According to r2SCAN+rVV10 with HSE06 band edges, Si on Se's site in As2Se3 (C2/m) (on the 4i site with 3 As neighbours at a mean 2.64 Å) (remark: this method missed its lab check) has a (-2/0) transition level above the valence band of 0.40 eV and a (-2/0) transition level below the conduction band of 0.66 eV.